- CoAg (R-3m), (11-20) surface, 9.5 Å film: r2SCAN computed VBM–CBM gap 0.00 eV
- Al2GaN3 (Cmc2_1), substitutional sulfur impurity at the nitrogen site (SN) (next to 2 Al and 2 Ga), sublattice concentration 1/18: PET-OMat-S (machine-learned potential) substitution energy 2.05 eV
- NbSi5C3Ge3 (P3m1), N substituting for C (site 3 of 3), 8.33% N: PBE a 3.484 angstrom, lattice constant c 18.29 angstrom, average distance from the dopant site to its 4 nearest neighbors 2.113 angstrom, volume change per atom 0.961 %
- lacunar spinel GaS8V4 (F-43m): PBEsol magnetic moment 0.38 μ_B/atom [experimental value: saturation moment per atom 0.062 μB]
- nickel (Ni) (Fm-3m), cadmium on a lattice site (CdNi), sublattice concentration 1/27: r2SCAN density of electronic states g(E) within roughly 0.4 eV on either side of the Fermi level 1.191 states/eV per atom, spin polarisation of the electronic states near the Fermi level -72.32 %, total magnetic moment per cell 17.37 μB, largest local spin magnetic moment μ_spin 0.779 μB
- ordered Na0.5Li0.5C (Imm2): PBEsol computed VBM–CBM gap 3.36 eV
- AuAg (P-6m2), (11-20) surface, 8.6 Å film: PBE (remark: doubtful: it includes the strain energy of another functional's geometry) surface energy per unit area 0.98 J/m^2
- Co4NbTi (F-43m), neutral niobium vacancy (VNb), relative to the pure elements, supercell of 24 atoms: MACE-MPA-0 (machine-learned potential) defect formation energy 2.73 eV
- Cu2Ge2Th (I4/mmm), (100) face, 8.3 Å thick film: PET-MAD-S 1.6 (machine-learned potential) surface energy per unit area 1.53 J/m^2
- reidite (zirconium silicate), (001) face, 8.0 Å thick film: PBE mean nearest-neighbour (NN) spacing 1.745 angstrom, slab thickness between the outermost nuclei 7.021 angstrom, minimum nearest-neighbour distance 1.668 angstrom
- ordered Hf0.5Ti0.5N (C2/m): PET-OMAD-S (machine-learned potential) bulk modulus 261 GPa
- AsFe2I (P4mm), ultrathin sheet, 2-layer: PBE+D3(BJ) computed VBM–CBM gap 0.00 eV
- CdMgO4Zn2 (Amm2), (010) face, 11.8 Å thick film: WC work function 5.53 eV
- CdHgIr2O6 (Amm2): r2SCAN (remark: doubtful: it includes the strain energy of another functional's geometry) formation energy per atom -0.75 eV per atom
- CO2V2 (I-4m2): PBE+D3(BJ) formation energy per atom -1.23 eV per atom
- In4GaAs5 (R3m), neutral As vacancy (site 1 of 5), 30-atom cell, from the pure elements: PBEsol (remark: doubtful) defect formation energy 2.29 eV
- HfSeTe, Sb substituting for Se in a sheet, 8.33% Sb: LDA (remark: doubtful) work function 5.15 eV
- C3NbSi2 (I-4m2), substitutional tantalum impurity at the niobium site (TaNb), sublattice concentration 1/5: PBEsol density of electronic states g(E) within roughly 0.4 eV on either side of the Fermi level 0.366 states/eV per atom
- GaInO3 (Cm): PBE (remark: doubtful: it includes the strain energy of another functional's geometry) formation energy per atom -1.57 eV per atom
- InO8V2Y (I-4), neutral vanadium vacancy (Vac_V) (site 1 of 2), supercell of 24 atoms: r2SCAN (remark: doubtful) largest local spin magnetic moment μ_spin 0.935 μB
- FeB-type zirconium monogermanide, (100) face, 14.2 Å thick film: PBE surface energy per unit area 2.01 J/m^2
- MoNbS4 (P-6m2), neutral niobium vacancy (VNb), -1.2% biaxial (0001) strain, 24-atom supercell, elemental reference states: PBE+D3(BJ) defect formation energy 5.58 eV
- ordered In0.5Ga0.5Se (Pm): PBE+D3(BJ) average spacing between adjacent layers 8.150 angstrom
- AlAs2GaIn2Sb2 (Pmm2): PET-MAD-S 1.6 (machine-learned potential) G_Hill 27.22 GPa, Young's modulus (Voigt–Reuss–Hill average) 69.60 GPa, largest normal-mode wavenumber at the simulation cell's Brillouin-zone center 324.1 cm⁻¹, formation energy referenced to the Pmm2 phases of In3GaAs2Sb2 and Al3GaAs2Sb2 6.737 meV per atom, polycrystalline Poisson's ratio ν (Hill average) 0.279, Vickers hardness (empirical model) 4.110 GPa
- BiS3Sb3Te3 (Cm), ultrathin sheet, 1-layer slab: PBE+D3(BJ) (remark: doubtful) conduction band minimum below the vacuum level 4.05 eV
- NiAs-type lanthanum monoiodide, (11-20) face, 8.0 Å thick film: PBEsol (remark: doubtful: it includes the strain energy of another functional's geometry) surface energy per unit area 0.73 J/m^2
- IrPd2PtSi4 (Pm): PET-MAD-S 1.6 (machine-learned potential) bulk modulus 163 GPa
- ordered PtSe0.25S1.75 (P3m1): PBE+D3(BJ) V/N 17.6 Å³/atom
- molybdenum (Mo), slab model of the (111) surface, ~13 Å thick: WC density of electronic states g(E) within roughly 0.2 eV on either side of the Fermi level 0.848 states/eV per atom
- HgLiNa (P-6m2), substitutional indium impurity at the lithium site (InLi), sublattice concentration 1/12: PBE a 5.004 angstrom, lattice constant c 3.340 angstrom, average distance from the dopant site to its 3 nearest neighbors 2.996 angstrom, volume change per atom 0.832 %
- ordered HgS0.5Te0.5 (R3m), substitutional lithium impurity at the mercury site (LiHg) (next to 3 S and 1 Te), sublattice concentration 1/14: PBE+D3(BJ) density of electronic states g(E) within roughly 0.4 eV on either side of the Fermi level 0.146 states/eV per atom
- ordered W0.5Mo0.5Se2 (P-6m2), neutral antisite selenium on the tungsten sublattice (SeW), supercell of 24 atoms: PBE+D3(BJ) (remark: doubtful) total magnetic moment per cell 0.118 μB, largest local spin magnetic moment μ_spin 0.053 μB